Computed values

formula & symmetry & case & functional & remark & result \\
\hline
single substitutional Mn impurity in the surface plane of Cu(100) & - & - & RPBE on rescaled rev-vdW-DF2 geometries & the same calculation in rev-vdW-DF2 missed its lab check on pure metals & Mn-for-Cu replacement energy relative to a single Mn atom in vacuum and solid Cu -2.87 eV; segregation energy relative to the equivalent site 5.4 Å below the surface (negative if this site is favored) 0.10 eV \\
reaction Al(N(CH$_{3}$)$_{2}$)3* + CuCl* → Al(N(CH$_{3}$)$_{2}$)3Cl* + Cu* on Al/Cu-terminated θ-CuAl$_{2}$(101) & - & - & harmonic transition-state theory on optB88-vdW//rev-vdW-DF2 & the same calculation in rev-vdW-DF2 missed its lab check on barriers; the surface itself rearranges & common logarithm of the rate constant of the forward reaction in s⁻¹ per site, at 200 °C and unit coverages -0.9; common logarithm of the rate constant of the forward reaction in s⁻¹ per site, at 300 °C and unit coverages 1.3; common logarithm of the rate constant of the forward reaction in s⁻¹ per site, at 400 °C and unit coverages 2.9; log10 of the site-normalized backward rate constant in s⁻¹ at unit coverages, 300 °C 2.3 \\
hydroxylated α-cristobalite SiO$_{2}$(101) (single silanols, 4.9 OH/nm²) & - & reaction O-Mg(C5H5)* + N2H4 → O-Mg(NHNH2)* + CpH (co-reactant's ligand exchange; following O-H* + MgCp2 → O-Mg(C5H5)* + CpH; the grafted Mg is bonded to one O and one OH of the surface), slab area 1.63 nm² per cell & RPBE//r2SCAN+rVV10 & r2SCAN+rVV10 missed its lab check on barriers; a lower path may exist & intrinsic activation energy (adsorbed state to transition state) 0.78 eV; saddle-point energy relative to the reactant asymptote 0.46 eV \\
[Sn(C$_{2}$H$_{7}$O$_{7}$P$_{2}$)(H$_{2}$O)$_{4}$]⁺(aq) & - & roughly square pyramidal, singlet, ligand bound by 1 phosphoryl O, protonated at alcohol O and phosphoryl O ×3; ligand, in any protonation state: 1-hydroxyethane-1,1-diphosphonate & ωB97M-V/SMD//B3LYP-D4 with no outer waters & - & ε$_{HOMO}$ -9.902 eV; LUMO energy (may be a diffuse state) 0.530 eV; solvation free energy (continuum model) -403.1 kJ/mol; μ about the COM 23.96 D \\
Ti_Si substitutional defect at the (011) twin boundary of MnP-type NiSi & - & boundary loaded with 1.51 solute atoms per nm² & r2SCAN + Landauer transport & this method missed its lab check on pure metals' clean boundaries; the solute hardly binds there; the solute's site lies off the boundary plane; may not be converged & RA_doped − RA_clean 0.060 fΩ m²; ASR (area-specific resistance) 1.90 fΩ m²; average probability of electron reflection 51.7 %; area-normalized Landauer conductance 0.2719 ×10¹⁵ S/m² \\
reaction Ru(cymene)(chd)* + O* → Ru(cyclo[C(C(CH3)2)CHCHC(CH3)CHCH])(chd)* + OH* on Ru(10-11) & - & chd: 1,3-cyclohexadiene, cymene: p-cymene & rev-vdW-DF2 & this method puts whole depositions too far uphill; an adsorbate's ring lies on the surface, and has nearly left its metal & ΔE of reaction with adsorbates at infinite separation -3.00 eV \\
substitutional Mn (for Al) at the Al$_{3}$Sc(111)/Si-terminated cubic SiC(111) (3C) coincidence interface & - & 1 solute per 1.16 nm², 4:13 surface unit cell match, twist angle 13.9°, SiC strain 4.1% and 4.1% & r²SCAN & not checked against measurements; an idealized interface, with no sites tried inside the SiC & segregation energy at the most stable site, relative to a substitutional site in bulk Al$_{3}$Sc (negative = favorable segregation) -0.38 eV \\
plasma-free ALD of ZrSi$_{2}$ on the Si-terminated (021) face of ZrSi$_{2}$ (axes ordered c < a < b) with alternating Zr(N(CH$_{3}$)$_{2}$)4 and SiH$_{3}$CH$_{3}$ pulses, Zr(N(CH$_{3}$)$_{2}$)4 first & - & doses: 10 Pa for 2 s then 100 Pa for 10 s, with 5 s purges & a mean-field microkinetic model on r2SCAN+rVV10//rev-vdW-DF2 (worse than guessing on published processes) & this model missed its lab check; growth from the precursor alone may be false; the model has no sink for the precursor's carbon, so any that stays limits growth; saturation is unsure, as dense layers rebuild the surface; no growth of ZrSi2, with solid ZrN favoured; that may be false, as this functional puts deposition too far uphill & net per-cycle Si growth at 200 °C 0.00 atoms/nm²; net per-cycle Zr growth at 200 °C 0.00 atoms/nm² \\
reaction of aqueous H$_{2}$PO$_{4}$⁻ with the arsenic-doped oxide model cluster Si(OH)$_{3}$-OAs(OH)$_{2}$ that breaks the Si–O bond & - & plus 3 explicit H2O, etchant conc. 1 M, proceeding associatively on a path other than the lowest found & LC-ωPBE-D3(BJ)/SMD//B3LYP-D4 & this method missed its lab check & ΔG‡ at 25 °C (maximum rise in G from the reactants or any prior minimum) 54.5 kJ/mol \\
α-Al2O3 & R-3c & Cl on O's site next to La on Al's site, charge 0, spin 1/2, about C1 symmetry, nucleus: Cl with 3 Al at 2.13 to 2.25 Å and 1 La at 2.61 Å, part of the defect, 2.61 Å from the atom with the most spin & HSE06 & this charge is never the stable one; the isotropic part lacks core polarization; in a test radical the isotropic part was over 25% off the all-electron value & Fermi contact term for ³⁵Cl -2.15 MHz; anisotropic ³⁵Cl hyperfine parameter b (A∥ = a + 2b) -0.64 MHz \\
isolated Pt adatom on graphene under 1.5% biaxial tensile strain & - & - & rev-vdW-DF2 & the same calculation in r2SCAN+rVV10 missed its lab check on barriers & minimum activation energy for surface diffusion by hopping 0.154 eV \\
non-crystalline HfAl$_{2}$O$_{5}$ & - & reaction Hf-O + H2 → Hf-H + H-O of one molecule with one Hf-O bond, one typical reaction site, bond length 2.11 Å, first shell of the attacked Hf: 7 O, of the leaving O: 2 Al and 1 Hf at 100° and 101° to the bond & r2SCAN on r2SCAN+rVV10 geometries & not checked against measurements; a learned potential made the glass; other bonds change too; the search is unsure in glasses with a metal & pre-reaction complex (PRC) formation energy from the free gas molecule and the empty glass host 1.06 eV \\